With PBEsol ΔSCF on r2SCAN geometries, we obtain for a B dopant on a Ga site paired with a F dopant on a N site in wurtzite GaN (charge 0, atom: B with 1 F at 1.44 Å and 3 N at 1.61 Å, part of the defect) (remark: such values missed their lab check, which had only other elements) a ΔE_B(B 1s) relative to B_Ga (q = 0) of 0.30 eV.

With r2SCAN ΔSCF on r2SCAN+rVV10 geometries, we obtain for a B atom (bonded to 3 F, and to O of the surface) of intact adsorbed BF3 on silylated SiO2 (α-cristobalite, (101) face) with 2.4 –OSi(CH₃)₃ and 2.4 residual OH per nm² (0.61 nm⁻² coverage) (remark: not checked against measurements; one of several forms of this termination) a ΔBE(B 1s) vs. gas-phase BF3 (reference B bonded to 3 F) of -2.90 eV, an initial-state contribution to the B 1s core-level shift relative to B bonded to 3 F in gas-phase BF3 of -1.06 eV and a final-state component ΔE_final of the B 1s shift from B bonded to 3 F in BF3 gas of -1.84 eV.

With HSE06 ΔSCF on r2SCAN geometries, we obtain for C on B's site in BN [F-43m] (charge -1, atom: B with 3 N at 1.54 Å and 1 C at 1.61 Å, 1.6 Å from the defect) (remark: such values missed their lab check, which had only other elements) a B 1s BE shift vs. pristine crystal of -1.38 eV.

With PBEsol ΔSCF on r2SCAN+rVV10 geometries, we obtain for a B atom (bonded to 3 Cl, and to Si of the surface) of intact adsorbed BCl3 on bare TiSi2 (001) substrate (C54 phase) (0.64 nm⁻² coverage) (remark: not checked against measurements; the thin slab distorts; the surface is metastable, as it has a lower form) a ΔBE(B 1s) vs. B bonded to 3 Cl in gas-phase BCl3, after adding the work function Φ of the adsorbate-free surface of -4.41 eV.

With HSE06 ΔSCF on r2SCAN geometries, we obtain for a Si dopant on a B site in cubic BAs [F-43m, #216] (charge +1, atom: B with 4 As at 2.06 to 2.07 Å, 3.4 Å from the defect) (remark: such values missed their lab check, which had only other elements) a B 1s BE shift vs. pristine crystal of 0.47 eV.

With r2SCAN ΔSCF on r2SCAN+rVV10 geometries, we obtain for a B atom (bonded to 3 Cl, and to N of the surface) of intact adsorbed BCl3 on (0001)-oriented β-Si3N4 with surface concentrations of 6.0 × 10¹⁴ NH2/cm² and 6.0 × 10¹⁴ NH/cm² (0.67 nm⁻² coverage) (remark: not checked against measurements) a ΔBE(B 1s) vs. gas-phase BCl3 (reference B bonded to 3 Cl) of -3.41 eV, an initial-state contribution to the B 1s core-level shift relative to B bonded to 3 Cl in gas-phase BCl3 of -2.10 eV and a final-state component ΔE_final of the B 1s shift from B bonded to 3 Cl in BCl3 gas of -1.31 eV.

Calculations on B on C's site next to a vacancy of C in 4H-SiC [P63mc] (4H polytype, charge -1, on the C site with 4 Si at 1.89 Å, atom: B with 4 Si at 1.92 to 1.99 Å, part of the defect) with HSE06 ΔSCF on r2SCAN geometries (remark: such values missed their lab check, which had only other elements) yield a ΔE_B(B 1s) relative to B_Si (q = -1) of -3.43 eV.

With r2SCAN ΔSCF on r2SCAN+rVV10 geometries, we obtain for a B atom (bonded to 3 Cl, and to Si of the surface) of intact adsorbed BCl3 on adsorbate-free Si(100) with buckled Si-Si dimers in a p(2×2) arrangement (0.85 nm⁻² coverage) (remark: not checked against measurements; at best metastable, as a reacted form is lower) a ΔBE(B 1s) vs. gas-phase BCl3 (reference B bonded to 3 Cl) of -4.45 eV, an initial-state contribution to the B 1s core-level shift relative to B bonded to 3 Cl in gas-phase BCl3 of -1.89 eV and a final-state component ΔE_final of the B 1s shift from B bonded to 3 Cl in BCl3 gas of -2.56 eV.

Calculations on a B dopant on an Al site paired with interstitial N in wurtzite AlN (charge -1, atom: B with 4 N at 1.47 to 1.70 Å, part of the defect) with HSE06 ΔSCF on r2SCAN geometries (remark: such values missed their lab check, which had only other elements) yield a ΔE_B(B 1s) relative to B_Al (q = 0) of -1.44 eV.

With RPBE ΔSCF on r2SCAN+rVV10 geometries, we obtain for a B atom (in BBr2; bonded to 2 Br, and to 3 Cu of the surface) of reacted BBr3 (split into BBr2 (on Cu) and Br (on Cu)) on clean (111) surface of copper (1.14 nm⁻² coverage) (remark: not checked against measurements; other products may be lower) a ΔBE(B 1s) vs. B bonded to 3 Br in gas-phase BBr3, after adding the work function Φ of the adsorbate-free surface of -4.31 eV.

With RPBE ΔSCF on r2SCAN+rVV10 geometries, we obtain for a B atom (in B2H5; bonded to 3 H and B, and to 2 Ni and Al of the surface) of reacted B2H6 (split into B2H5 (on Al and Ni) and H (on Ni)) on bare (110) face of NiAl (1.08 nm⁻² coverage) (remark: not checked against measurements; other products may be lower) a chemical shift of the boron 1s binding energy relative to B with 4 H and one B as neighbours in B2H6 vapour after adding the work function of the surface without adsorbate of -2.97 eV.

With RPBE ΔSCF on r2SCAN+rVV10 geometries, we obtain for a B atom (in BF2; bonded to 2 F, and to Co of the surface) of reacted BF3 (split into BF2 (on Co) and F (on Si)) on clean Si-Co-Si trilayer-terminated CoSi2(111) (0.91 nm⁻² coverage) (remark: not checked against measurements; other products may be lower) a ΔBE(B 1s) vs. B bonded to 3 F in gas-phase BF3, after adding the work function Φ of the adsorbate-free surface of -6.13 eV.